First-principles data

DFT-r2SCAN predicts that Pd2RhSn intermetallic (I-4m2, tetragonal) has a CIELAB lightness of 80, a CIE 1976 a* coordinate of -1, a b* value of 5 and a CIELAB chroma of 5.
DFT-r2SCAN gives Ti4HgCdN2 (P-6m2) a CIELAB lightness of 78, a CIE 1976 a* coordinate of -3, a b* value of 3 and a CIELAB chroma of 4.
DFT-r2SCAN predicts that CaMg3Ag intermetallic (Cmmm, orthorhombic) has a CIELAB lightness of 91, a CIE 1976 a* coordinate of 0.00, a b* value of 2 and a CIELAB chroma of 2.
DFT-r2SCAN gives ScMgHfFe intermetallic (P4mm, tetragonal) a CIELAB lightness of 78, a CIE 1976 a* coordinate of -1, a b* value of 2 and a CIELAB chroma of 3.
DFT-r2SCAN predicts that Au4In2Ga (Cmcm) has a CIELAB lightness of 90, a CIE 1976 a* coordinate of 0.00, a b* value of 2 and a CIELAB chroma of 2.
DFT-r2SCAN predicts that Y6Pt2Al intermetallic (Immm, orthorhombic) has a CIELAB lightness of 77, a CIE 1976 a* coordinate of 0.00, a b* value of 4 and a CIELAB chroma of 4.
DFT-r2SCAN gives La3Ir4Sn4 intermetallic (I-43m, cubic) a CIELAB lightness of 77, a CIE 1976 a* coordinate of 2, a b* value of 2 and a CIELAB chroma of 3.
DFT-r2SCAN gives Ca3IrGa3 intermetallic (C2/m, monoclinic) a CIELAB lightness of 77, a CIE 1976 a* coordinate of -3, a b* value of 1 and a CIELAB chroma of 3.